DFT-LDA run on V7Zn (I4/mmm) finished: electronic density of states near the Fermi level (within about 0.2 eV) = 1.380 states/eV per atom
DFT-LDA run on ScPt2Ga (P4/mmm, No. 123) finished: electronic density of states near the Fermi level (within about 0.2 eV) = 0.355 states/eV per atom
HSE06 hybrid DFT run on Cu2AuAl (P4/mmm, No. 123) finished: electronic density of states near the Fermi level (within about 0.2 eV) = 0.234 states/eV per atom, average Fermi velocity = 12.74 10⁵ m/s
DFT (PBEsol) run on monoclinic barium bismuth oxide (C2/m, No. 12), +3% biaxial strain parallel to (001), zero out-of-plane strain finished: electronic density of states near the Fermi level (within about 0.2 eV) = 0.068 states/eV per atom, elastic strain energy = 20.65 meV per atom, ⟨σ∥⟩ (tension positive) = 6.644 GPa
DFT (PBEsol) run on hcp magnesium metal (P6_3/mmc, No. 194), under biaxial strain of +3% in the (0001) plane finished: electronic density of states near the Fermi level (within about 0.2 eV) = 0.402 states/eV per atom, average Fermi velocity = 10.06 10⁵ m/s
HSE06 hybrid DFT run on Hf5ZrC2P2 (Amm2, No. 38), under biaxial strain of +1.5% in the (100) plane finished: electronic density of states near the Fermi level (within about 0.2 eV) = 0.306 states/eV per atom, elastic strain energy = 7.425 meV per atom, ⟨σ∥⟩ (tension positive) = 4.822 GPa
HSE06 hybrid DFT run on PuZn2 (Fd-3m, No. 227) finished: electronic density of states near the Fermi level (within about 0.2 eV) = 1.137 states/eV per atom, electron spin polarization in an energy window around EF = 43.68 %, highest spin magnetic moment among all atomic sites = 5.273 Bohr magnetons
TPSS run on TaNb3AsP3 (Cm), -4.5% biaxial strain in the (001) plane finished: electronic density of states near the Fermi level (within about 0.2 eV) = 0.134 states/eV per atom
DFT-LDA run on RuGaCl6 (R-3, No. 148) finished: electronic density of states near the Fermi level (within about 0.2 eV) = 0.761 states/eV per atom, electron spin polarization in an energy window around EF = -9.98 %, highest spin magnetic moment among all atomic sites = 0.154 Bohr magnetons
DFT-LDA run on Hf3Se4Te2 (C2/m, No. 12) finished: electronic density of states near the Fermi level (within about 0.2 eV) = 0.112 states/eV per atom
WC run on Co2NiPtAl4 (Pmm2) finished: electronic density of states near the Fermi level (within about 0.2 eV) = 0.519 states/eV per atom, electron spin polarization in an energy window around EF = 3.29 %, highest spin magnetic moment among all atomic sites = 0.519 Bohr magnetons
r2SCAN-L run on platinum digermanide (PtGe2) (Pnnm, No. 58) finished: electronic density of states near the Fermi level (within about 0.2 eV) = 0.381 states/eV per atom
HSE06 hybrid DFT run on Pr2ZrO2 (I4/mmm, No. 139) (remark: doubtful: it relaxed to a cell whose proportions differ from the given one's by over 8%) finished: electronic density of states near the Fermi level (within about 0.2 eV) = 0.253 states/eV per atom, electron spin polarization in an energy window around EF = 13.16 %, highest spin magnetic moment among all atomic sites = 2.022 Bohr magnetons
rSCAN run on Nb4GaC2P (P-6m2, No. 187) finished: electronic density of states near the Fermi level (within about 0.2 eV) = 0.359 states/eV per atom
HISS run on CaFeIrGe2 (I-4m2, No. 119), +1.5% biaxial strain parallel to (100), zero out-of-plane strain finished: electronic density of states near the Fermi level (within about 0.2 eV) = 0.276 states/eV per atom, electron spin polarization in an energy window around EF = 26.79 %, highest spin magnetic moment among all atomic sites = 3.291 Bohr magnetons
TM run on HfTi2Te6 (P-31m, No. 162) (remark: doubtful: the average over energy may be far from the value at the Fermi level itself, and can even change the other way) finished: electronic density of states near the Fermi level (within about 0.2 eV) = 0.439 states/eV per atom